Simulation summary

DFT (r2SCAN) gives an added Sb atom in Ti2CN [#141] (ordered alloy, kick-out configuration on the N site) a Bader charge of Sb of -0.35 e, a magnetic moment of Sb of 0 μB, a relaxation volume of 28.5 Å³, a shortest Sb-C distance of 2.10 Å and a shortest Sb-Ti distance of 2.41 Å.
hybrid DFT (HSE06) predicts that K_Al in wurtzite AlN [#186] (charge -1, spin 1/2, about Cs symmetry, nucleus: N with 3 Al at 1.88 to 1.91 Å and 1 K at 2.29 Å, with the most spin) has an isotropic ¹⁴N hyperfine coupling a of 24.5 MHz, an axial ¹⁴N hyperfine coupling b (A∥ = a + 2b) of 38.0 MHz, a quadrupole coupling eQVzz/h of ¹⁴N of 5.09 MHz, a field-gradient asymmetry η of 0.03, a net spin on the atom (in its Voronoi cell) of 0.793 electrons and a net s spin on the atom (in its PAW sphere) of 0.019 electrons.
harmonic transition-state theory on rev-vdW-DF2 gives the reaction MoO2Cl2* → MoO2Cl* + Cl* on Mo(110) precovered with 7.1 CO per nm² (1.12 nm² cell) (remark: this method missed its lab check on clean surfaces' barriers; may be too fast, as any rise to the separated fragments isn't counted) a log10 of the reaction probability per collision from the gas (300 °C, if the layer doesn't block it) of 0.0.
RPBE//r2SCAN+rVV10 predicts that the etch step *WBr4 + *Br → WBr5(g) (the W is an adatom, and takes Br from the terrace) on W(110) whose terrace holds 3.5 Br atoms per nm² (1.13 nm² supercell) (remark: not checked against measurements; a higher saddle may lie on the way; other bonds change too; the open-shell product is less sure; the saddle may be that of another motion) has an overall barrier (largest rise from any state to a later one, desorption included) of 4.01 eV.
r2SCAN + T-matrix and Boltzmann transport gives Ni_Ga in cubic GaAs (neutral defect with 3 unpaired electrons) (remark: this method missed its lab check; leaves out scattering by the defect's spin or reorientation) a threshold defect concentration (lowering the lattice thermal conductivity at 300 K by 10%) of 6e+19 cm⁻³ and a threshold defect concentration (lowering the lattice thermal conductivity at 300 K by 50%) of 8.3e+20 cm⁻³.
HSE06 on r2SCAN geometries predicts that a Zn atom (bonded to 5 O at 1.93 to 2.22 Å) in amorphous indium zinc oxide with an atomic In:Zn ratio of 1:3 (undefected host, quenched structure no. 5) (remark: such values missed their lab check; a learned potential made the glass) has a quadrupole coupling C_Q of ⁶⁷Zn of 16.0 MHz.
r2SCAN+rVV10 predicts that the band of the symmetric Ru-C stretch of CH3 bonded to two Ru (one mode per cell) at the reacting site after the step AlMe3 → AlMe2* + Me* on clean Ru(0001) (1.0 nm² surface cell) (remark: such values missed their lab check in r2SCAN+rVV10; the product may have lower forms) has a harmonic wavenumber of 437 cm-1 and a harmonic wavenumber with D in place of H of 412 cm-1.
rev-vdW-DF2 predicts that an ordered monolayer of the alcohol C4H10O (R-OH → RO* + H*, R = butyl, H* on a surface anion) on bare GaN(10-10) surface (4.06 × 10¹⁴ molecules/cm², 2 per cell) has a number of gauche bonds in the tails of 0 per cell, a mean number of bonds to the surface of 1 per molecule and a mean bond length from the molecule's O to the surface's Ga of 1.85 Å.
DFT (r2SCAN) predicts that an O atom (bonded to 1 In and 3 Ga; 2.93 Å from the defect) at an O vacancy holding one H (charge +1; as H on metal; the missing O was bonded to 1 In and 2 Ga; nearest metals Ga at 2.1 Å, In at 2.5 Å, Ga at 2.6 Å, Ga at 3.2 Å and Ga at 3.4 Å) in amorphous 1:4:1 indium-gallium-zinc oxide (remark: not checked against measurements; a learned potential made the glass; without the cell's charged background, about 0.2 eV higher per unit of positive charge; with the core hole its sign may differ) has an initial-state O 1s binding-energy shift (relative to its element's mean in the defect-free film) of 0.02 eV and an initial-state O 1s binding-energy shift (relative to the same atom without the defect) of 0.04 eV.
DFT (PBEsol) predicts that randomly placed Sb atoms on Cu sites in Cu [Fm-3m] (12.0 per 100 lattice sites) (remark: the lattice partly rebuilt itself on relaxing; a cell changed shape, which a film might not allow) has a typical distance from Sb to the nearest Sb of 3.10 Å, a typical distance from Sb to the nearest Cu of 2.57 Å and a typical distance from Cu to the nearest Cu of 2.48 Å.
r2SCAN + one-dimensional multiphonon theory with HSE06 coupling gives V_Te in ZnTe [#216] (net spin moment: 1 μB for charge +1, 0 μB for charge 0) (remark: one charge is never the lowest (negative U); one vibration describes it poorly; other routes probably dominate; such values missed their lab check badly, and real capture can be far faster) a direct multiphonon capture cross-section at 300 K (electron capture at charge +1) of 1.2e-14 cm².
r2SCAN+rVV10//rev-vdW-DF2 gives the reaction Mo((CH3)3CN)2(N(CH3)2)2* → Mo((CH3)3CN)(N(CH3)2)2* + (CH3)3CN* on Si-terminated tetragonal MoSi2(112) precovered with 19.4 Mo per nm² (supercell area of 1.65 nm²) (remark: the same calculation in rev-vdW-DF2 missed its lab check on clean surfaces' barriers; only an estimate, as no saddle converged) an energy of the transition state relative to the gas-phase reactant of -6.56 eV.
RPBE gives isolated Mn(ads) at step B (triangular microfacet) of Re(0001) (remark: the same calculation in r2SCAN+rVV10 missed its lab check on metal adatoms) an adsorption energy at the step's foot, from the free atom (negative if bound) of -3.233 eV.
r2SCAN+rVV10 gives W_Hf near the a-HfO2/monolayer WSe2 interface (5-coordinated site (all O) in amorphous HfO2, 1.8 Å away from interface 1) (remark: one site in one model; one charge is only metastable; includes a wider rearrangement of the stack; not converged with the cell's size; the same calculation in HSE06 missed its lab check) a transition level above valence band of monolayer WSe2 (0/-2) of 1.42 eV and a transition level above valence band of monolayer WSe2 (-1/-2) of 1.52 eV.
HSE06 on r2SCAN geometries gives an O atom (bonded to 3 Ga and 1 Zn; 2.63 Å from the defect) at interstitial H (charge -1; as a hydroxyl; nearest metals Ga at 2.4 Å, Ga at 2.7 Å, Ga at 2.7 Å, In at 2.7 Å and In at 2.8 Å) in amorphous 1:3:2 indium-gallium-zinc oxide (remark: such values missed their lab check; a learned potential made the glass; metals trap two of the electrons, and in HSE06 such forms are almost never as stable as charge +1) a quadrupole coupling C_Q of ¹⁷O of -2.81 MHz.
HSE06 on r2SCAN geometries gives F-43m AlP containing 7.6×10²⁰ cm⁻³ of Ge_Al defects (3.12% of Al sites) (neutral dopants arranged periodically, fixed undoped r2SCAN cell, without spin-orbit interaction) (remark: not checked against measurements; its carriers are neither clearly free nor bound) a share of the conduction band edge on Ge of 3.2 % and a spin splitting of the conduction band edge (minority minus majority) of 0.049 eV.
rev-vdW-DF2//r2SCAN+rVV10 gives C2H6 on hydroxyl-covered β-Ga2O3(010), terminal OH density 5.8 nm⁻², bridging OH density 5.8 nm⁻² (undissociated, 0.73 molecules/nm²) (remark: not checked against measurements) an adsorption energy (negative if bound) of -0.27 eV.
r2SCAN+rVV10//rev-vdW-DF2 predicts that the reaction Ti(N(CH3)2)2Cl2* → Ti(N(CH3)2)Cl2* + N(CH3)2* on Si-terminated C54-TiSi2(111) precovered with 8.8 Si per nm² (1.36 nm² cell) (remark: the same calculation in rev-vdW-DF2 missed its lab check on clean surfaces' barriers; DFT didn't follow the whole path) has an activation barrier from the adsorbed reactant of 0.23 eV and an energy of the transition state relative to the gas-phase reactant of -0.77 eV.
RPBE//rev-vdW-DF2 gives the reaction HfH(cyclo[CCHCHCHCH])Cp(NH)Cl* → HfH(cyclo[CCHCHCHCH])(NH)Cl* + (Cp)* on Hf/N-terminated HfN(100) (remark: this method puts whole depositions too far uphill) a reaction energy (each species adsorbed separately) of 0.38 eV.
PBEsol on HSE06 geometries predicts that C on B's site next to C on N's site in h-BN [P63/mmc] (at the measured lattice, charge -1, spin 1/2, about C2v symmetry, nucleus: B with 3 N at 1.44 to 1.46 Å, 2.49 Å from the atom with the most spin, mean of 2 alike) has an isotropic ¹¹B hyperfine coupling a of 2.08 MHz, an axial ¹¹B hyperfine coupling b (A∥ = a + 2b) of 2.20 MHz, a quadrupole coupling eQVzz/h of ¹¹B of 3.07 MHz and a net spin on the atom (in its Voronoi cell) of 0.035 electrons.
r2SCAN+rVV10 predicts that monoclinic (P21/c) ZrO2 with Ge on 3.12% of the cation sites and Ce on 3.12% of the cation sites (stress-free, one quasi-random Zr30GeCeO64 cell) has an effective coordination number of Ge of 5.6, a mean bond length of Ge of 1.929 Å, an effective coordination number of Zr of 6.6, a mean bond length of Zr of 2.138 Å, an effective coordination number of Ce of 6.6 and a mean bond length of Ce of 2.245 Å.
HSE06-D3(BJ) on r2SCAN+rVV10 geometries gives a parallel bilayer of GaSe-type AlS in AbbA BccB stacking (sites labeled bottom to top, uppercase for anions and lowercase for cations) (remark: not checked against measurements) an electrostatic potential step (vacuum above minus below) of 11.4 mV.
DFT (PBEsol) predicts that AlSb [F-43m] (in tension along [111], other stresses relaxed) has a true tensile stress (at 1% tensile strain) of 0.90 GPa, a true tensile stress (at 2.5% tensile strain) of 2.23 GPa, a true tensile stress (at 5% tensile strain) of 4.38 GPa, a true tensile stress (at 7.5% tensile strain) of 6.33 GPa, a true tensile stress (at 10% tensile strain) of 8.04 GPa and a true tensile stress (at 12.5% tensile strain) of 9.41 GPa.
r2SCAN+rVV10 gives the band of the bend of CH bonded to two C and two Ta (mixed with the bend of CH bonded to two C and Ta; C-C stretch of CH bonded to two C and Ta; the 4th highest in wavenumber of 9 such; 2 modes per cell) at the reacting site after the step RuCp2 → Ru(C5H5)* + C5H5* on clean Ta(110) (1.2 nm² surface cell) (remark: the product may have lower forms) a share of the named motion in the band of 41 %.
r2SCAN with half a core hole gives an O atom (neighbours Ga at 1.82 Å (which has 4 O), Ga at 1.86 Å (4 O), Zn at 2.02 Å (4 O); 2.41 Å from the defect) at an O vacancy (charge +2; the missing O was bonded to 3 Ga and 1 Zn; nearest metals Ga at 2.1 Å, Zn at 2.3 Å, Ga at 2.4 Å, Ga at 2.4 Å and Ga at 3.1 Å) in low-density amorphous InGaZnO4 (5.53 g/cm³) (1 eV broadening, energies calibrated against the measured ZnO peak) (remark: such values missed their lab check; a learned potential made the glass) an onset of the O K-edge absorption (where the cross-section reaches 0.25 Mb) of 532.62 eV, a centroid of the O K-edge absorption (over 528 to 548 eV) of 538.92 eV and a peak energy of the O K-edge absorption (the only peak) of 537.4 eV.
hybrid DFT (HSE06) gives F on O's site next to Si on Ge's site in α-quartz GeO2 [P3121] (charge 0, spin 1/2, about C1 symmetry, nucleus: O with 2 Ge at 1.74 to 1.75 Å, 3.37 Å from the atom with the most spin) (remark: this charge is never the stable one) a principal ¹⁷O hyperfine value (smallest in size) of -7.79 MHz, a principal ¹⁷O hyperfine value (middle in size) of -7.81 MHz, a principal ¹⁷O hyperfine value (largest in size) of -9.81 MHz and a core-polarization part of the isotropic ¹⁷O hyperfine coupling of 0.19 MHz.
DFT (PBEsol) gives rutile TiO2 with 1 Ga for Ti and 1 Cl for O in 16 formula units (lowest arrangement found, stress-free, space group Cm) (remark: not checked against measurements; the rutile cell can't hold a distortion that may lower it) a lowest zone-center optical phonon (48-atom cell, no LO-TO splitting) of 57 cm-1 and a highest zone-center optical phonon (48-atom cell, no LO-TO splitting) of 838 cm-1.
hybrid DFT (HSE06) predicts that the (N_O–Zr_Al) defect complex in corundum (Al2O3) (charge +1, spin 1/2, about C1 symmetry, nucleus: N with 3 Al at 1.91 to 2.05 Å and 1 Zr at 2.18 Å, part of the defect and with the most spin) has an isotropic ¹⁴N hyperfine coupling a of 21.9 MHz, an axial ¹⁴N hyperfine coupling b (A∥ = a + 2b) of 37.9 MHz, a quadrupole coupling eQVzz/h of ¹⁴N of 5.97 MHz, a field-gradient asymmetry η of 0.11, a net spin on the atom (in its Voronoi cell) of 0.818 electrons and a net s spin on the atom (in its PAW sphere) of 0.018 electrons.
DFT (r2SCAN) gives Sn_i in zincblende GaP (at the energy minimum of the migration path) (remark: a rival form or path lies close; not checked against measurements) a lowest principal value of the elastic dipole (positive if it expands the crystal) (charge +2, Fermi level at the valence band top) of 16.8 eV, a middle principal value of the elastic dipole (positive if it expands the crystal) (charge +2, Fermi level at the valence band top) of 16.9 eV and a highest principal value of the elastic dipole (positive if it expands the crystal) (charge +2, Fermi level at the valence band top) of 17.4 eV.
RPBE//r2SCAN+rVV10 gives the reaction CBr4(g) → CBr3* + Br* (dissociative adsorption; CBr3 goes to the P atom and Br to the In atom) at two top atoms that face each other across a trough (bare In and bare P) on clean InP(110) surface (1.47 nm² supercell) (remark: not checked against measurements; its electronic state is in doubt; other bonds change too) a reaction energy (from the separated reactants to the product) of -0.49 eV.
transition-state theory with Eckart tunneling on PW6B95-D3(BJ)//ωB97X-D3(BJ) predicts that the reaction of SiH(CH3)3 with H2 to form SiH2(CH3)2 and CH4 in the gas phase (remark: the same calculation in ωB97M-V missed its lab check on rates) has a log10 of the rate constant in cm³ molecule⁻¹ s⁻¹ (100 °C, high-pressure limit) of -51.8, a log10 of the rate constant in cm³ molecule⁻¹ s⁻¹ (200 °C, high-pressure limit) of -43.6, a log10 of the rate constant in cm³ molecule⁻¹ s⁻¹ (300 °C, high-pressure limit) of -38.2 and a log10 of the rate constant in cm³ molecule⁻¹ s⁻¹ (400 °C, high-pressure limit) of -34.3.
rev-vdW-DF2 predicts that SiHCl2 adsorbed on Si-terminated Mo3Si(110) precovered with 8.9 Cl per nm² (1.35 nm² cell) (remark: the layer rearranges into a higher form than its reference, and a lower one may exist) has a net Bader charge on the adsorbate of -0.23 e, a work function change on adsorption of -0.20 eV and a highest harmonic wavenumber of the adsorbate of 1640 cm-1.